Calculated properties

DFT (r2SCAN) run on Zr3GeN2 [P63/mmc] finished: heat of formation = -1.49 eV atom⁻¹
hybrid DFT (HSE06) run on KPt2Se3 [R-3m] finished: calculated VBM–CBM gap = 1.57 eV